DFT results

InIr2Y2 (No. 71)
functional: r2SCAN
44 component of the elastic stiffness tensor in Voigt notation: 24.9 GPa
55 component of the elastic stiffness tensor in Voigt notation: 43.1 GPa
66 component of the elastic stiffness tensor in Voigt notation: 33.3 GPa

BaBi2Ni2 (No. 139)
functional: r2SCAN
calculated band-gap energy: 0.00 eV

AlBPt6Sr2 (No. 166)
functional: r2SCAN
Im ε_inter at ħω = 0.5 eV: 28
Im ε_inter at ħω = 0.75 eV: 17
Im ε_inter at ħω = 1 eV: 15
Im ε_inter at ħω = 1.25 eV: 25
Im ε_inter at ħω = 1.5 eV: 28
Im ε_inter at ħω = 2 eV: 23

AlAu4Ca (No. 63)
functional: r2SCAN
unscreened Drude plasma frequency ħω_p: 5.40 eV
smallest principal value of unscreened ħω_p: 4.35 eV
Q_LSP (−ε′/ε″) at 633 nm: 1.4
αs (opaque sample): 22 %
VLT (10 nm film): 30 %
width of the hyperbolic region: 0.00 eV

MnO6SbZn2 (No. 1)
functional: r2SCAN+U
magnitude of ms(Mn) with SOC: 3.35 Bohr magnetons

Cu3Mg (No. 139)
functional: r2SCAN
volume: 12.9 Å^3/atom

CuHgO4Pd (No. 74)
functional: r2SCAN
volume: 12.3 Å^3/atom

CuS3Se4Y8 (No. 166)
functional: r2SCAN
density of states at the Fermi level: 0.57 per eV per atom

Ir5RhTi2 (No. 55)
functional: r2SCAN
average Bader volume of Ti: 8.4 Å3
average Bader volume of Rh: 14.7 Å3
average Bader volume of Ir: 16.5 Å3

Li3LuP2 (P-3m1)
functional: r2SCAN
m* of holes parallel to the (001) plane: 1.0 m0
hole eff. mass (c direction): 0.16 m0

Ce2K3PuSe6 (No. 12)
functional: r2SCAN+rVV10
μ0M: 0.22 T

Ca2Ga12Pd (No. 123)
functional: r2SCAN
Vzz(Ca): 0.69 ×10²¹ V/m²
EFG asymmetry (Ca): 0.00
Ca NQCC (absolute value): 0.676 MHz
highest NQR transition frequency for Ca: 0.145 MHz

MgPtAuZn (I-4m2)
functional: r2SCAN
average Bader volume of Mg: 5.2 Å3
average Bader volume of Pt: 22.8 Å3
average Bader volume of Au: 21.7 Å3
average Bader volume of Zn: 12.3 Å3

Ga3Ni4SnSr2 (No. 115)
functional: r2SCAN
reflectance at 450 nm: 48 %
reflectance at 550 nm: 60 %
reflectance at 633 nm: 64 %
reflectance at 650 nm: 65 %

GaCrTaO6 (P42nm)
functional: r2SCAN+U
magnitude of ms(Cr) with SOC: 1.77 Bohr magnetons
total spin moment (SOC included): 2.00 μB per formula unit

In2Pd3Zr (No. 164)
functional: r2SCAN
ΔHf: -0.68 eV per atom

ZnMnGa4Se8 (P-4)
functional: r2SCAN+rVV10 shifted to the HSE06 gap
static index of refraction (electronic only): 2.57
clamped-ion dielectric permittivity ε(∞): 6.58
real refractive index (589 nm): 2.76
birefringence Δn at long wavelengths: 0.005
Δn at 589 nm: 0.005
photon energy hν at the 1 per micron onset of direct absorption: 2.65 eV

ScAu8Ga2 (P-1)
functional: r2SCAN
3d orbital population per Sc atom (occupied states): 1.9
DOS-weighted average of E − EF over occupied Sc 3d states: -2.94 eV
5d orbital population per Au atom (occupied states): 9.7
DOS-weighted average of E − EF over occupied Au 5d states: -4.92 eV
4s orbital population per Ga atom (occupied states): 1.4
DOS-weighted average of E − EF over occupied Ga 4s states: -6.77 eV

CsCu2H3 (No. 63)
functional: r2SCAN shifted to the HSE06 gap
refractive index at 589 nm for light polarized along a: 2.29
refractive index along the b axis at 589 nm: 1.99
refractive index along the c axis at 589 nm: 2.58

Te3Y2 (No. 15)
functional: r2SCAN+rVV10 shifted to the HSE06 gap
principal refractive index at 589 nm (28° from a): 3.63
refractive index along the b axis at 589 nm: 3.70
index of refraction at 589 nm for light polarized 47° from the c-axis: 3.80

AuHfPt (No. 129)
functional: r2SCAN
Hf-5d N(EF) per eV per Hf atom: 0.41
Pt-5d N(EF) per eV per Pt atom: 0.11
Au-5d N(EF) per eV per Au atom: 0.030

AlMn4Ti (No. 216)
functional: r2SCAN
volume: 13.3 Å^3/atom

CdCoF6Fe (No. 102)
functional: r2SCAN+U
site-resolved magnetic moment (Co): -2.64 Bohr magnetons
site-resolved magnetic moment (Fe): 3.48 Bohr magnetons

Cl3CoFr (No. 194)
functional: r2SCAN+U+rVV10
calculated smallest direct gap: 3.08 eV
calculated Eg (with SOC): 3.02 eV